Calculated properties

We ran PBE+U on Rb2CuNiF6 (Fm-3m, #225) and found that its unit-cell edge length a is 8.284 Å.
We ran PET-OMat-S (machine-learned potential) on cobalt diantimonide (Pa-3, #205) and found that its bulk modulus B is 99 GPa.
We ran revPBE on Sc2In2AlN5 (R3m) (remark: doubtful: it includes the strain energy of another functional's geometry) and found that its enthalpy of formation is -0.8 eV per atom.
When Co3Cu3Sb2 (P4mm) is calculated with PET-OMat-S (machine-learned potential), the bulk modulus B is 124 GPa.